{"compound": "beta-gallium oxide", "system": "Tc at the Ga position, charge +3, spin 1/2, on the Ga site with 4 O at a mean 1.84 Å, about Cs symmetry, nucleus: Tc with 4 O at 1.73 to 1.76 Å, part of the defect and with the most spin", "method": "DD-PBE0 on HSE06 geometries", "remark": "not checked against measurements", "quadrupole coupling constant CQ of ⁹⁹Tc [MHz]": -18.6}
{"compound": "wurtzite ZnO", "space_group": "P63mc", "system": "Tc on Zn's site, charge +1, spin 2, about Cs symmetry, nucleus: Tc with 5 O at 2.05 to 2.19 Å, part of the defect and with the most spin", "method": "r2SCAN on HSE06 geometries", "remark": "not checked against measurements", "quadrupole coupling constant CQ of ⁹⁹Tc [MHz]": -21.4}